DFT results

At the r2SCAN level, ZnCuSi2O6 (Cm) (remark: doubtful: it includes the strain energy of another functional's geometry) shows an energy of mixing from ZnSiO3 and CuSiO3 in the Cm structure of 10.13 meV/atom.